DFT results

[r2SCAN] beta-gallium sesquioxide [#12], As_{Ga} defect, lowest formation energy configuration for each q (remark: not checked against measurements): relaxation volume (charge +2, Fermi level at the valence band top) = 1.0 Å³, relaxation volume (charge +2, Fermi level at the conduction band bottom) = 15.4 Å³, slope of the formation energy with tensile biaxial strain in the (001) plane (charge +2, Fermi level at the valence band top) = -14 meV/%, slope of the formation energy with tensile strain under uniaxial stress along [100] (charge +2, Fermi level at the valence band top) = -7 meV/%
[PBE0-D3(BJ)] the gas-phase reaction TiCp2Cl2 + SiH4 → TiCp2HCl + SiH3Cl: magnitude of the transition state's imaginary frequency = 126 cm-1, Si-H distance in the transition state (breaking bond) = 1.556 Å, Ti-Cl distance in the transition state (breaking bond) = 3.259 Å, Ti-H distance in the transition state (forming bond) = 1.823 Å, Cl-Si distance in the transition state (forming bond) = 2.491 Å
[LAK on r²SCAN geometries] a-In–Ga–Zn–O with cation ratio In:Ga:Zn = 4:2:3, Zn atom (with a share of the trapped electrons; neighbours O at 1.86, 2.00 and 2.21 Å; nearest metal In at 2.60 Å; 1.64 Å from the defect) at an O vacancy holding one H (charge -1; as H on metal; the missing O was bonded to 1 In, 1 Ga and 2 Zn; nearest metals Zn at 1.6 Å, In at 2.0 Å, In at 2.2 Å, Zn at 2.3 Å and Ga at 3.0 Å) (remark: such values missed their lab check; a learned potential made the glass; it may ionize in a larger cell; metals trap two of the electrons, and in HSE06 such forms are almost never as stable as charge +1; the sign means little, as η is near 1): quadrupole coupling C_Q of ⁶⁷Zn = -26.5 MHz, field-gradient asymmetry η = 0.94
[scalar-relativistic r²SCAN] Re + Au system (two neutral atoms in free space), lowest of the calculated electronic states: energy of the next electron configuration found above the lowest (2 Å apart) = 0.29 eV, energy of the next electron configuration found above the lowest (2.2 Å apart) = 0.56 eV, energy of the next electron configuration found above the lowest (2.4 Å apart) = 0.70 eV
[transition-state theory on optB88-vdW//r²SCAN+rVV10] dried non-crystalline SiO2 featuring exposed, strained Si sites and free OH groups at an areal density of 1.4 nm⁻², reaction PCl3 → PCl2* + Cl* (opening one of the surface's Si-O bonds), lateral cell area 1.45 nm², under 10 Pa of gas (remark: r2SCAN+rVV10 missed its lab check on sticking probabilities; one patch of a glass that a learned potential made; the product can fall back, so it assumes a further step that takes 1 s; the slab has a lower form): log10 of the net rate per site in s⁻¹, ignoring competing reactions (150 °C) = 0.2, log10 of the net rate per site in s⁻¹, ignoring competing reactions (250 °C) = 0.0, log10 of the net rate per site in s⁻¹, ignoring competing reactions (350 °C) = -1.5, log10 of the net rate per site in s⁻¹, ignoring competing reactions (450 °C) = -3.2
[rev-vdW-DF2] SiClI2 adsorbate on Ru/Si-terminated RuSi(110) in the CsCl structure (remark: this method missed its lab check): formation energy (against HCl(g), SiH4(g), HI(g) and H2(g)) = -4.43 eV
[ωB97M-V//r²SCAN+rVV10] non-crystalline HfO2 with 6.7 surface OH groups per square nanometer, reaction O-[C3H9Si]* + Hf(MeCp)2Me(OMe) → O-Hf(MeCp)2(OMe)* + [C3H9Si]Me (Hf(MeCp)2Me(OMe) = methoxo(methyl)bis(methylcyclopentadienyl)hafnium) at a full inhibitor layer of (dimethylamino)trimethylsilane (bound by SiMe3(NMe2) + H* → SiC3H9* + C2H7N; 2.5 per nm²), 1.19 nm² surface unit cell (remark: not checked against measurements; one patch of a glass that a learned potential made): reaction energy (from the separated reactants to the adsorbed products) = -0.67 eV, reaction energy (from the separated reactants to the separated products) = -0.47 eV
[binary-encounter-Bethe (BEB) theory on Hartree-Fock orbitals with an ωB97M-V threshold] gaseous Bi(NH2)3, name: triamidobismuth (remark: not checked against measurements): electron-impact ionization rate coefficient (Maxwellian electrons, kT = 2 eV) = 4.8e-16 m³/s, electron-impact ionization rate coefficient (Maxwellian electrons, kT = 3 eV) = 3.3e-15 m³/s, electron-impact ionization rate coefficient (Maxwellian electrons, kT = 5 eV) = 1.9e-14 m³/s, electron-impact ionization rate coefficient (Maxwellian electrons, kT = 10 eV) = 9.1e-14 m³/s
[RPBE on r²SCAN+rVV10 geometries] one Ag atom on unsupported monolayer 1H-MoS2 with a 21.8° tilt boundary of pentagon-heptagon pairs, S-S bonded (remark: the same calculation in r2SCAN+rVV10 missed its lab check): binding energy (at its deepest site, against the free atom, positive if bound) = 0.49 eV, energy relative to an adatom on the pristine sheet (at its deepest site) = -0.33 eV
[HSE06 (partly with r²SCAN force constants) + T-matrix and Boltzmann transport] cubic indium monophosphide [#216], Ta_{In} defect, charge state 0, 2 unpaired spins, defect concentration 1e20 cm⁻³ (remark: the same calculation in r2SCAN missed its lab check; leaves out scattering by the defect's spin or reorientation; from a small supercell, whose images affect the defect strongly): mean phonon-defect scattering rate from the mass change alone (0.5 THz) = 0.016 ns⁻¹, mean phonon-defect scattering rate from the mass change alone (1 THz) = 0.45 ns⁻¹, mean phonon-defect scattering rate from the mass change alone (1.5 THz) = 8.9 ns⁻¹, mean phonon-defect scattering rate from the mass change alone (2 THz) = 24 ns⁻¹, mean phonon-defect scattering rate from the mass change alone (3 THz) = 12 ns⁻¹
[ωB97M(2) with measured sublimation enthalpies and rev-vdW-DF2's formation energy of the solid] reaction WCl5(g) + 9/2 SiH2I2(g) → WSi2(s) + 5/2 SiCl2(g) + 9 HI(g) (remark: the same calculation in ωB97M-V missed its lab check): reaction enthalpy at 298 K = 4.70 eV
[PBE0-D3(BJ)//ωB97X-D3(BJ)] reaction OsOF4(g) → OsF4(g) + O(g) (remark: not checked against measurements; a ground state's spin is unsure): bond dissociation energy at 0 K = 4.59 eV
[r²SCAN ΔSCF on HSE06 geometries] SiO2 on Si(001) (model 2), Si atom (bonded to 1 H at 1.46 Å, 1 O at 1.66 Å and 2 Si at 2.37 to 2.38 Å; bonded to the added H; 2.6 Å into the Si from the interface) at a regular Si-Si bond with added H and NH2 (charge 0; 0.4 Å into the Si from the interface) in a stack (remark: atoms' shifts narrowly missed their lab check; one small model of the interface; the frozen core made Si's shifts 12% too large in test molecules): core-level Si 2p binding-energy shift (relative to the mean line inside the Si without the defect) = 1.00 eV
[LC-ωPBE-D3(BJ)/SMD//B3LYP-D4] the aqueous cleavage of the Si-C bond of SiF3-CH3 (a cluster model of a low-k organosilicate) by NH2O⁻, 3 further explicit waters, etchant at 1 mol/L, associative path (remark: this method missed its lab check): Gibbs energy of the reactant complex relative to the separated reactants (25 °C) = 31.9 kJ/mol, Gibbs energy of the first transition state relative to the separated reactants (Si-O forms and H transfer, 25 °C) = 35.4 kJ/mol, Gibbs energy of the first intermediate relative to the separated reactants (adduct, 25 °C) = -55.3 kJ/mol, Gibbs energy of the second transition state relative to the separated reactants (Si-O forms and H transfer, 25 °C) = 71.5 kJ/mol, Gibbs energy of the second intermediate relative to the separated reactants (adduct, 25 °C) = -20.3 kJ/mol, Gibbs energy of the third transition state relative to the separated reactants (Si-C breaks and H transfer, 25 °C) = 54.1 kJ/mol
[harmonic transition-state theory on r²SCAN+rVV10//rev-vdW-DF2] reaction Ru(C6H6)* → Ru(cyclo[CCHCHCHCHCH])* + H* on Ru(10-15) (remark: the same calculation in rev-vdW-DF2 missed its lab check on barriers; the barrier may be too low, as DFT didn't follow the whole path): log10 of the forward rate constant in s⁻¹ (200 °C) = 5.6, log10 of the forward rate constant in s⁻¹ (300 °C) = 6.9, log10 of the forward rate constant in s⁻¹ (400 °C) = 7.8, log10 of the backward rate constant in s⁻¹ (300 °C, per site at unit coverages) = 5.0
[ωB97X-D3(BJ)] gaseous RuO3F2, name: difluorotrioxoruthenium: zero-point energy = 0.350 eV, lowest harmonic wavenumber = 106 cm-1, highest harmonic wavenumber = 1074 cm-1
[ωB97M-V//ωB97X-D3(BJ)] gas-phase dissociative electron attachment e⁻ + Ti(NMe2)(OH)3 → Ti(NMe2)(OH)2⁻ + OH (remark: not checked against measurements; a ground state's spin is unsure): thermochemical threshold energy at 0 K = 4.39 eV
[PBEsol] perovskite polymorph of SrHfO3, (001) epilayer with -3% biaxial strain, sp. gr. I4/mcm, pseudocubic a ≤ b (remark: the same calculation in PBEsol on the r2SCAN+rVV10 structure missed its lab check; its symmetry isn't settled): optical permittivity along a = 4.43, optical permittivity along b = 4.43, optical permittivity along c = 4.57
[r²SCAN+rVV10] gallium-doped anatase TiO2 (12 f.u. cell, 3 Ti → Ga, 1 additional Ga inserted interstitially), energetically preferred among sampled configurations, mechanically free, P1 structure, axes a ≤ b of the anatase parent cell (remark: not checked against measurements): lattice constant a = 3.815 Å, lattice constant b = 3.835 Å, lattice constant c = 9.452 Å, volume per formula unit = 34.57 Å³, largest deviation of a cell angle from 90° = 0.1 degrees
[CCSD(T)//ωB97X-D3(BJ)] gaseous ZnEt(vinyl), name: ethyl(vinyl)zinc (remark: not checked against measurements; the ion is at best metastable): adiabatic electron affinity = -0.37 eV, anion vertical detachment energy = 0.29 eV
[r2SCAN] Pt-Al compound PtAl [#198], carbon displaced off-center from the platinum lattice site: relaxation volume (216-site supercell) = -1.4 Å³, distance from the defect atom to the nearest Al atom = 2.05 Å, displacement of the C defect atom from the center of its site = 1.19 Å, Bader charge of the C defect atom = -1.81 e
[transition-state theory on r²SCAN+rVV10 (no better than guessing on published processes)] bare W(110) vs. amorphous Si3N4, NH2 and NH densities 4.3 and 4.3 nm⁻², initial uptake of dichlorobis(cyclopentadienyl)hafnium after the inhibitor bis(dimethylamino)dimethylsilane (100 Pa; a layer with a one-molecule gap in each cell wherever it stays), p_precursor = 10 Pa (remark: this method missed its lab check on sticking probabilities; first steps on ideal surfaces, not a film's selectivity; one patch of a glass that a learned potential made; the reference surface relaxed to a lower form; the slab has a lower form; this approach missed its lab check on selectivity; uptake on W(110) may be too high): log10 of the uptake rate on W(110) over that on Si3N4 (150 °C) = 8.2, log10 of the uptake rate on W(110) over that on Si3N4 (250 °C) = 7.2
[CCSD(T)//ωB97X-D3(BJ)] electron-attachment-induced cleavage of vapor-phase CHF2I into neutral CHF2 and the atomic iodine anion (remark: not checked against measurements): thermochemical threshold energy at 0 K = -0.74 eV
[HSE06] wurtzite GaN with Gd on 4.17% of the cation sites, stress-free, one quasi-random Ga46Gd2N48 cell (remark: not checked against measurements): lattice constant a = 3.212 Å, lattice constant c = 5.207 Å
[ωB97M-V//ωB97X-D3(BJ)] gaseous MoH2⁺, rearranged, cation of: molybdenum dihydride: ground-state spin multiplicity = 6
[LAK ΔSCF on r²SCAN geometries] amorphous InGaZnO4 (a-InGaZnO4), In atom (with a share of the trapped electrons; neighbours O at 2.20, 2.26, 2.30 and 2.33 Å; nearest metal Zn at 2.67 Å; 1.78 Å from the defect) at an O vacancy holding one H (charge -1; as H on metal; the missing O was bonded to 1 In, 1 Ga and 1 Zn; nearest metals In at 1.8 Å, Zn at 1.9 Å, Ga at 2.1 Å, In at 2.7 Å and In at 3.5 Å) (remark: not checked against measurements; a learned potential made the glass; it may ionize in a larger cell; metals trap two of the electrons, and in HSE06 such forms are almost never as stable as charge +1; without the cell's charged background, about 0.2 eV higher per unit of positive charge): core-level In 3d binding-energy shift (relative to its element's mean in the defect-free film) = -0.29 eV
[PBEsol] Si(001)-2×1 with all other surface sites capped by H, band of the wag of BH2 bonded to Ge and Si (one mode per cell) at the reacting site after the step B2H6(g) → BH3* + BH3(g) (at the two atoms of one dimer (bare Si and bare Ge)), 2.4 nm² supercell (remark: not checked against measurements; the product may have lower forms; rough, from few k-points): infrared intensity (per cell, summed over both in-plane directions) = 29 km/mol
[RPBE//rev-vdW-DF2] the reaction NHN* → N2* + H* on Ir(211) (remark: not checked against measurements): reaction energy (each species adsorbed separately) = -1.11 eV
[one-shot HSE06 on r²SCAN+rVV10 orbitals and geometries] unsupported 8-cation-layer (111) slab cleaved from ferroelectric o-Hf0.5Zr0.5O2 (Pca21), polar axis c, Hf and Zr in alternate planes, in-plane lattice relaxed, with areas as cut, bare (remark: not checked against measurements; includes the effect of the field from its faces' net charge): excess energy per surface area (mean of both faces, relative to the crystal) = 1.355 J/m², energy relative to the bulk monoclinic (P21/c) phase = 306.0 meV per cation
[rev-vdW-DF2//r²SCAN+rVV10] dimerized (100) face of Si0.5Ge0.5 (2×1 reconstruction, every dimer atom singly H-terminated), reaction Ru(tmm)(CO)3 → Ru(tmm)(CO)2* + CO (Ru(tmm)(CO)3 = tricarbonyl(trimethylenemethane)ruthenium), 1.22 nm² surface unit cell (remark: r2SCAN+rVV10 missed its lab check on barriers; one random arrangement of the alloy): activation barrier (from the adsorbed state) = 1.66 eV, transition-state energy (relative to the separated reactants) = 1.28 eV
[ωB97M-V//ωB97X-D3(BJ)] the gas-phase reaction SiCl3(CH2CH2CH3) + Si(OH)3(Si(OH)3) → Si(OH)3(SiCl2(CH2CH2CH3)) + SiCl(OH)3, second reactant: a molecular model of an oxygen vacancy, which is an Si-Si bond; surface modeled: silica (remark: not checked against measurements; another of the model's groups binds in the highest saddle, which may lie too low): activation enthalpy at 298 K (from separated reactants, singlet path) = 205.1 kJ/mol
[HSE06-D3(BJ)//r²SCAN+rVV10] a-Si3N4 with 4.3 NH2/nm² and 4.3 NH/nm², reaction N-H* + MoO2Br2 → N-MoO2Br* + HBr at a full inhibitor layer of acetylacetone (enol) (bound by Hacac + NH2* → C5H7O2* + NH3; 3.4 per nm²), 1.16 nm² surface unit cell (remark: not checked against measurements; its edge-sharing tetrahedra may be unusually reactive; one patch of a glass that a learned potential made; other bonds change too; the slab has a lower form): reaction energy (from the separated reactants to the adsorbed products) = 0.04 eV